a-InGaO (In:Ga = 1:2), O atom (bonded to 2 In and 1 Ga; 3.07 Å from the defect) at an O vacancy holding one H (charge +1; as H on metal; the missing O was bonded to 2 In and 1 Ga; nearest metals Ga at 1.9 Å, In at 2.7 Å, Ga at 3.0 Å, Ga at 3.2 Å and In at 3.2 Å)
functional: r2SCAN
remark: not checked against measurements; a learned potential made the glass; without the cell's charged background, about 0.2 eV higher per unit of positive charge; with the core hole its sign may differ
initial-state O 1s binding-energy shift (relative to its element's mean in the defect-free film): 0.13 eV
initial-state O 1s binding-energy shift (relative to the same atom without the defect): 0.17 eV

ordered Hf0.5Zr0.5O2 (space group Pc), nearest-neighbor Ga_Hf–W_Hf pair, an ordered alloy, in its lowest form at each charge
functional: HSE06
remark: the supercell may bias an open shell's anisotropy; not checked against measurements
change in formation energy at a hydrostatic volume change of -1.5% (charge 0): -114 meV
change in formation energy at a hydrostatic volume change of +1.5% (charge 0): 94 meV
change in formation energy at -2% biaxial strain in the (001) plane (charge 0): -232 meV
change in formation energy at -1% strain under uniaxial stress along [100] (charge 0): -3 meV
change in formation energy at +1% strain under uniaxial stress along [100] (charge 0): -15 meV

initially clean Au(100) after adsorption of 5.9 I atoms per nm², reaction HI(g) → I(surface) + 1/2 H2(g), 1.34 nm² cell
functional: RPBE//r2SCAN+rVV10
remark: r2SCAN+rVV10 missed its lab check
mean reaction energy (from zero up to this coverage): -0.52 eV

Bi3SbTe6 (space group R-3m), P on Te's site, an ordered alloy, on the 6c site with 3 Bi neighbours at a mean 3.07 Å, with the pure elements as reservoirs
functional: HSE06
remark: not checked against measurements
formation energy with Fermi level in mid gap: 1.04 eV
most stable charge with Fermi level in mid gap: -1 e
formation energy with Fermi level at valence band top (charge -1): 1.40 eV

wurtzite-type ZnO(0001) with a hydroxyl coverage of 5.6 bridging OH per nm², reaction O-H* + O-ZnCl* → (O)2Zn* + HCl (later ligand exchange; following O-H* + ZnCl2 → O-ZnCl* + HCl; the grafted Zn is bonded to one O and one OH of the surface), 1.08 nm² cell
functional: transition-state theory on HSE06-D3(BJ)//r2SCAN+rVV10
remark: r2SCAN+rVV10 missed its lab check on barriers; the polar slab has an unscreened field; the products lie above the transition state; the saddle may be that of another motion
log10 of the rate constant of crossing the barrier in s⁻¹ (100 °C): -21.9
log10 of the rate constant of crossing the barrier in s⁻¹ (200 °C): -14.3
log10 of the rate constant of crossing the barrier in s⁻¹ (300 °C): -9.4
log10 of the rate constant of crossing the barrier in s⁻¹ (400 °C): -5.9

CF2 on the clean rutile GeO2(110) surface, coverage 0.93 per nm², intact
functional: r2SCAN+rVV10
net Bader charge on the adsorbate: 0.12 e
vacuum level shift on adsorption: -0.02 eV

(101)-oriented alpha-cristobalite SiO2 with 4.9 Q3 Si-OH surface sites per nm², band of the O-H stretch of hydrogen-bonded OH bonded to Si (the higher in wavenumber of 2 such; one mode per cell) at the reacting site after the step O-Ru(EtCp)* + N2H4 → O-Ru(NHNH2)* + EtCpH (earlier: Ru(EtCp)(dmpd) binds at O-H and loses dmpd as Hdmpd; dmpd = 2,4-dimethylpentadienyl), 1.6 nm² cell
functional: r2SCAN+rVV10
remark: the product may have lower forms
mean length of the stretching bonds: 0.977 Å
Cartesian force constant between the bond's two atoms (along the bond): 43.0 eV/Å²
hydrogen-bond length from H to O: 1.99 Å

a-GaZnO (Ga:Zn = 2:1), Ga atom (neighbours O at 1.81, 1.82, 1.84 and 1.86 Å; nearest metal Ga at 3.12 Å), defect-free, quenched sample 8
functional: LAK ΔSCF on r2SCAN geometries
remark: not checked against measurements; a learned potential made the glass
core-level Ga 2p binding-energy shift (relative to its element's mean in the defect-free film): -0.03 eV

nickel disilicide (space group Fm-3m), H bound to the Si vacancy
functional: PBEsol on rescaled r2SCAN geometries
remark: not checked against measurements
log10 of the vacancies per host atom needed to trap half of the H (100 °C): -14.5
log10 of the vacancies per host atom needed to trap half of the H (400 °C): -8.6
log10 of the vacancies per host atom needed to trap half of the H (800 °C): -5.7

LaF3 (0001), ligand transfer F* + BCl3 → Cl* + BFCl2, which hands Cl to a top La atom (originally bonded to 9 F; already with 1 Cl in place of as many F), 1.33 nm² cell
functional: rev-vdW-DF2//r2SCAN+rVV10
remark: not checked against measurements
energy of the most strongly bound state found (relative to the separated reactants): -1.65 eV

gaseous TaF5(NH3), name: amminepentafluorotantalum
functional: G0W0@ωB97X-D3(BJ)//ωB97X-D3(BJ)
remark: not checked against measurements
binding energy of occupied level 7 (counted from the highest, with levels of like energy grouped): 16.7 eV
binding energy of occupied level 8 (counted from the highest, with levels of like energy grouped): 17.0 eV
binding energy of occupied level 9 (counted from the highest, with levels of like energy grouped): 17.3 eV
binding energy of occupied level 10 (counted from the highest, with levels of like energy grouped): 19.2 eV
binding energy of occupied level 11 (counted from the highest, with levels of like energy grouped): 30.2 eV
binding energy of occupied level 12 (counted from the highest, with levels of like energy grouped): 35.9 eV

amorphous In-Ga oxide (In:Ga = 1:1), O atom (bonded to 2 In and 1 Ga; 3.30 Å from the defect) at an O vacancy with one H 3.2 Å away (charge -1; as H on metal; the missing O was bonded to 1 In and 2 Ga; the metals nearest to the vacant site are In at 1.7 Å, Ga at 1.7 Å, Ga at 2.2 Å, Ga at 2.6 Å and Ga at 3.5 Å)
functional: r2SCAN
remark: not checked against measurements; a learned potential made the glass; metals trap two of the electrons, and in HSE06 such forms are almost never as stable as charge +1; includes a lasting rearrangement of the glass; without the cell's charged background, about 0.2 eV higher per unit of positive charge; with the core hole its sign may differ
initial-state O 1s binding-energy shift (relative to its element's mean in the defect-free film): -0.40 eV
initial-state O 1s binding-energy shift (relative to the same atom without the defect): 0.01 eV

TiN(100) surface with one N atom 4.3 Å below it replaced by In
functional: rev-vdW-DF2
remark: run without spin, though it may be magnetic
height of In above the clean surface's top atoms: -4.19 Å
displacement of In from the lattice site: 0.11 Å
distance from In to the nearest Ti: 2.36 Å
Bader charge of In: -0.53 e
largest displacement of a host atom: 0.43 Å

AlF3 adsorbed on Pt(111)
functional: detailed balance with unit sticking on rev-vdW-DF2
remark: this method missed its lab check on binding energies
log10 of the desorption rate constant in s⁻¹ (200 °C): 5.7
log10 of the desorption rate constant in s⁻¹ (300 °C): 7.3
log10 of the desorption rate constant in s⁻¹ (400 °C): 8.5

fluorinated MgO(111), with 13.1 bridging F per nm², recoil ejection of MgF from the surface, kick along the outward normal to the group MgF as a whole with ligands that it shared with its neighbours, which has 3 Mg-O, 2 Mg-F and 2 F-Mg bonds to the surface and whose Mg lies 0.96 Å below the highest atom, 0.91 nm² cell at 0 K
functional: r2SCAN molecular dynamics
remark: not checked against measurements; it probably comes clear as an ion, and the cost of making it neutral is counted
outward kinetic energy left to the MgF once it has escaped (estimated after a recoil of 14.01 eV): 0.20 eV

encounter complex of NiCl2 and SiHCl3 en route to the oxidative-addition product NiH(SiCl3)Cl2 in the gas phase, triplet
functional: ωB97X-D3(BJ)
Si-H distance (bond that the reaction breaks): 1.46 Å
Si-H Mayer bond order (bond that the reaction breaks): 0.95
Ni-Si distance (bond that the reaction forms): 3.59 Å
Ni-Si Mayer bond order (bond that the reaction forms): 0.00
Ni-H distance (bond that the reaction forms): 3.81 Å
Ni-H Mayer bond order (bond that the reaction forms): 0.00

elementary step CH3C(CH3)N* → CH3C(CH2)N* + H* on the Al/Cu-terminated θ-CuAl2(101) surface
functional: rev-vdW-DF2
C-H distance in the transition state (breaking bond): 1.73 Å
magnitude of the transition state's imaginary frequency (rigid slab): 724 cm-1
net Bader charge on the adsorbate in the transition state: -1.73 e
zero-point correction to the forward barrier: -0.19 eV

wurtzite GaN co-doped with Zn (8.33% of cation sites) and Ge (8.33% of cation sites), stress-free, one quasi-random Ga40Zn4Ge4N48 cell, lowest unconstrained path found for polarization reversal in 48 formula units
functional: r2SCAN
remark: not checked against measurements
switching barrier: 107.9 meV per formula unit

iridium (space group Fm-3m), kink in a densely packed, square-faceted step of type A on the (111) facet, unreconstructed, from the vicinal (15 13 23) surface with kinks 12.2 Å apart and terraces 8.9 Å wide
functional: RPBE on rescaled PBEsol geometries
remark: the same calculation in r2SCAN+rVV10 missed its lab check; not converged with the slab's thickness or the k-mesh
kink formation energy: 228 meV
mean distance between thermal kinks (estimated at 25 °C for independent kinks): 960 nm
mean distance between thermal kinks (estimated at 200 °C for independent kinks): 36 nm
mean distance between thermal kinks (estimated at 400 °C for independent kinks): 7.1 nm

bare (010) surface of NiSi (space group Pnma, b < a and b < c), surface Ni atom (bonded to 4 Si, and to I and Hf of the adsorbate; 0.3 Å above the adsorbate-free surface's top heavy atom) beside intact adsorbed HfI4, coverage 0.89 per nm²
functional: r2SCAN ΔSCF on r2SCAN+rVV10 geometries
remark: its lab check passed, but had no case like this; the thin slab distorts; the surface is metastable, as it has a lower form; partly dissociated, with a bond stretched by over 18%; at best metastable, as a reacted form is lower
core-level Ni 2p3/2 binding-energy shift (relative to the substrate's own line): -0.64 eV
initial-state part of the Ni 2p3/2 shift (relative to the substrate's own line): -0.61 eV
final-state (screening) part of the Ni 2p3/2 shift (relative to the substrate's own line): -0.03 eV

bare (111)-oriented aluminum surface, ordered monolayer of the thiol C12H10S (R-SH → RS* + ½ H2, R = biphenyl-4-yl), 4.84 molecules per nm², 2 per cell
functional: r2SCAN+rVV10 on rev-vdW-DF2 geometries
remark: this kind of calculation missed its lab check; such changes were mostly too negative; a thicker slab binds a little more weakly
change in work function on coating: -0.83 eV

dissociation of adsorbed Si3H8 into adsorbed SiH3SiH2 and SiH3 on Si-terminated Mo3Si(110) with 17.0 preadsorbed O atoms per nm², 1.35 nm² cell
functional: optB88-vdW//rev-vdW-DF2
remark: the same calculation in rev-vdW-DF2 missed its lab check on clean surfaces' barriers; the surface itself rearranges; the layer rearranges into a lower form than its reference; an adsorbed state may be short-lived; it may split as it lands; the layer has a lower arrangement that the search missed; the program warned about an electronic state; counts from the reactant's rearranged layer; the top may be too high, as its layer is in a higher form than the reactant's; the search may have missed a lower arrangement of the layer; may include a further rebuilding of the surface; no saddle, and the path may rise further
energy of the proposed path's top above the adsorbed reactant: 3.03 eV

c-boron nitride, nearest-neighbor Mg_B–V_N pair, charge +2, atom: N with 3 B at 1.50 to 1.52 Å and 1 Mg at 1.90 Å, 1.9 Å from the defect
functional: r2SCAN ΔSCF
remark: such values missed their lab check
core-level N 1s binding-energy shift (relative to the perfect crystal): -0.47 eV
initial-state part of the N 1s shift (relative to the perfect crystal): -0.57 eV
final-state (screening) part of the N 1s shift (relative to the perfect crystal): 0.10 eV

gaseous PdI2, name: palladium diiodide
functional: binary-encounter-Bethe (BEB) theory on G0W0 levels//ωB97X-D3(BJ)
remark: not checked against measurements
electron-impact ionization rate coefficient (Maxwellian electrons, kT = 2 eV): 1e-15 m³/s
electron-impact ionization rate coefficient (Maxwellian electrons, kT = 3 eV): 6.9e-15 m³/s
electron-impact ionization rate coefficient (Maxwellian electrons, kT = 5 eV): 3.6e-14 m³/s
electron-impact ionization rate coefficient (Maxwellian electrons, kT = 10 eV): 1.5e-13 m³/s